Simulation summary

Cl on O's site in amorphous In-Zn oxide (In:Zn = 1:5), Fermi level at the conduction band minimum, against ½Cl2 and ½O2 | hybrid DFT (HSE06) (remark: a learned potential made the glass; not checked against measurements; some sites trap no further electrons) | standard deviation over sites of the formation energy (charge +1) 0.33 eV
oxygen vacancy (V_O) in amorphous indium aluminum zinc oxide with In:Al:Zn = 3:1:2, E_F at the CBM, referenced to ½O₂ | hybrid DFT (HSE06) (remark: a learned potential made the glass; not checked against measurements; some of its traps are shallow in r2SCAN, and may ionise in a larger cell) | standard deviation over sites of the formation energy (charge 0) 0.83 eV
substitutional F on the O site in amorphous Ga-Zn-O (Ga:Zn = 1:2), n-type limit (E_F at the CBM), references ½F₂ and ½O₂ | hybrid DFT (HSE06) (remark: a learned potential made the glass; not checked against measurements; some of its traps are shallow in r2SCAN, and may ionise in a larger cell) | standard deviation over sites of the formation energy (charge -1) 0.45 eV
a-Ga-Zn-O (Ga:Zn = 5:1) containing an Cl_i defect, E_F at the CBM, referenced to ½Cl₂ | DD-PBE0 (remark: a learned potential made the glass; not checked against measurements) | standard deviation over sites of the formation energy (charge -1) 0.24 eV
interstitial H in amorphous In-Ga-Sn oxide (In:Ga:Sn = 1:1:1), Fermi level at the conduction band minimum, against ½H2 | HSE06 (relaxed in HSE06) (remark: a learned potential made the glass; not checked against measurements; some of its traps are shallow in r2SCAN, and may ionise in a larger cell) | standard deviation over sites of the formation energy (charge -1) 0.38 eV